compound  symmetry  case  method  remark  result
CoFeMn2  P4/mmm  [001] axis strained uniaxially by -2%  LDA (VWN)  doubtful: it includes the strain energy of another functional's geometry  E_strained − E_unstrained -1.126 meV per atom
ZrSiO4 (zirconium(IV) silicate)  P4/nbm  +1.5% [100]/[001] shear strain  MACE-MPA-0+D3(BJ) (machine-learned potential)  -  E_strained − E_unstrained 0.645 meV per atom; shearing stress 1.386 GPa
NbScSr2O6  Amm2  (010) biaxial strain, ε = -1.5%  WC  -  E_strained − E_unstrained 5.750 meV per atom; mean in-plane normal stress in the tension-positive convention -4.713 GPa
Zr2TiGeO8  Cm  +1% biaxial strain in the (100) plane  LDA  -  E_strained − E_unstrained 1.804 meV per atom; mean in-plane normal stress in the tension-positive convention 2.189 GPa
Co4GeSi3  R3  +1.2% [0001]/[11-20] shear strain  PET-OMat-S (machine-learned potential)  -  E_strained − E_unstrained 0.474 meV per atom; shearing stress 1.155 GPa
CdTe (cadmium(II) telluride)  -  +3.6% [001] uniaxial strain, lateral dimensions fixed  WC  doubtful: it includes the strain energy of another functional's geometry  E_strained − E_unstrained 4.034 meV per atom
SrHfO3 (strontium hafnium oxide)  Imma  [100] axis strained uniaxially by +1%  AM05  -  E_strained − E_unstrained 1.042 meV per atom; σ (uniaxial, tension positive) 2.447 GPa
Y2GeSiO7  C2/m  -3% [100] uniaxial strain, lateral dimensions fixed  PBEsol  -  E_strained − E_unstrained 9.276 meV per atom; σ (uniaxial, tension positive) -7.058 GPa
Ti2ZnNiO6  R3  -3% [1-100] uniaxial strain, lateral dimensions fixed  rigid-ion Morse (force field)  -  E_strained − E_unstrained 10.38 meV per atom; σ (uniaxial, tension positive) -11.03 GPa
SbSBr  Pnma  +2.4% biaxial strain in the (100) plane, other dimensions held  PET-MAD-S 1.6+D3(BJ) (machine-learned potential)  -  E_strained − E_unstrained 5.016 meV per atom; mean in-plane normal stress in the tension-positive convention 1.179 GPa
rock-salt calcium monoselenide  -  +2.4% [111] uniaxial strain, lateral dimensions fixed  LDA  -  E_strained − E_unstrained 4.251 meV per atom; σ (uniaxial, tension positive) 2.282 GPa
HfZrNbN3  I4mm  +0.8% biaxial strain in the (001) plane  PET-MAD-S 1.6 (machine-learned potential)  -  E_strained − E_unstrained 2.664 meV per atom; mean in-plane normal stress in the tension-positive convention 4.439 GPa
CeSb  Fm-3m  +2% biaxial strain in the (001) plane  SevenNet-0 (machine-learned potential)  -  E_strained − E_unstrained 10.89 meV per atom; mean in-plane normal stress in the tension-positive convention 2.551 GPa
Pb2NbZrO6  Fm-3m  +1.5% uniaxial strain along [110], other dimensions held  PET-OMAD-S (machine-learned potential)  -  E_strained − E_unstrained 2.174 meV per atom; σ (uniaxial, tension positive) 3.294 GPa
SnHfSr2O6  I4/m  [110] axis strained uniaxially by +1%  r2SCAN  -  E_strained − E_unstrained 1.046 meV per atom; σ (uniaxial, tension positive) 2.466 GPa
GeSiO4  P21  [100] axis strained uniaxially by +1%  r2SCAN  -  E_strained − E_unstrained 0.040 meV per atom; σ (uniaxial, tension positive) 0.424 GPa
rutile titanium(IV) oxide  P42/mnm  (100) biaxial strain, ε = +2.4%  PBE  -  E_strained − E_unstrained 11.97 meV per atom; mean in-plane normal stress in the tension-positive convention 7.527 GPa
Sn8S3Se3Te2  Pm  [100] axis strained uniaxially by +1.5%  optB88-vdW  -  E_strained − E_unstrained 0.344 meV per atom; σ (uniaxial, tension positive) 0.232 GPa
NiMn2SnO6  R3  +1.5% biaxial strain in the (0001) plane  MACE-MPA-0 (machine-learned potential)  -  E_strained − E_unstrained 4.959 meV per atom; mean in-plane normal stress in the tension-positive convention 4.724 GPa
α-cristobalite SiO2  P41212  +1.12% shear strain between [110] and [001]  PET-OMat-S+D3(BJ) (machine-learned potential)  -  E_strained − E_unstrained 0.396 meV per atom; shearing stress 0.791 GPa
KH2PO3Te  Cm  [010] axis strained uniaxially by +1.2%  r2SCAN  -  E_strained − E_unstrained 0.224 meV per atom; σ (uniaxial, tension positive) 0.500 GPa
BiTiBaNaO6  F-43m  +2% [001] uniaxial strain, lateral dimensions fixed  PBE  -  E_strained − E_unstrained 3.855 meV per atom; σ (uniaxial, tension positive) 4.637 GPa
AlGaN2  P3m1  (0001) biaxial strain, ε = -1%  PBEsol  -  E_strained − E_unstrained 3.297 meV per atom; mean in-plane normal stress in the tension-positive convention -4.611 GPa
WSTe  P-6m2  +2.4% uniaxial strain along [11-20]  PBE+D3(BJ)  -  E_strained − E_unstrained 6.081 meV per atom; σ (uniaxial, tension positive) 4.004 GPa